Computed values

AsTa in I4₁md, #109 was studied in r2SCAN, where its magnetization M equals 0.00 μB/atom.

SrCa2Ti2O7 in I4/mmm was studied in r2SCAN, where its magnetization M equals 0.00 μB/atom.

Within r²SCAN+rVV10, ordered SnSe₀.₅S₀.₅ in Pmc2₁, #26 is found to have a magnetization M of 0.00 μB/atom.

Within r²SCAN+rVV10, BiO₂ in C2/c, #15 is found to have a magnetization M of 0.00 μB/atom.

Within r²SCAN+rVV10, Al₂Se₄V in P3̄m1, #164 is found to have a magnetization M of 0.00 μB/atom.

Within r2SCAN, AlB2 in P6/mmm is found to have a magnetization M of 0.00 μB/atom.

elpasolite Cs2KScCl6 in Fm-3m was studied in r2SCAN, where its magnetization M equals 0.00 μB/atom.

FeMn₂NbO₆ in R3, #146 was studied in r²SCAN+U, where its magnetization M equals 0.00 μB/atom.

BaNNi in Pnma, #62 was studied in r2SCAN, where its magnetization M equals 0.00 μB/atom.

Within r2SCAN, B₄MnTi₃ in Pm, #6 is found to have a magnetization M of 0.00 μB/atom.

MnOs in Pmma, #51 was studied in r2SCAN, where its magnetization M equals 0.00 μB/atom.

Within r2SCAN, Ge₃LaNi in I4mm, #107 is found to have a magnetization M of 0.00 μB/atom.